First-principles data

Crystal & Symmetry & System & Functional & E$_{vac}$ − E$_{F}$ [eV] \\
\hline
Co$_{3}$PtNi$_{2}$ & - & (100) surface slab, about 11 Å thick (on the ordered crystal's own axes), with Pd for the outermost Ni & PBEsol & 4.66 \\
Zr$_{3}$FeN & No. 63 & (110) surface, 12.5 Å film & r2SCAN & 3.02 \\
Ba$_{2}$SnGe & No. 38 & (010) surface, 7.7 Å film & MGGAC & 3.39 \\
Ta$_{4}$Mo$_{3}$ & No. 160 & (11-20) surface, 11.3 Å film & rev-vdW-DF2 & 4.99 \\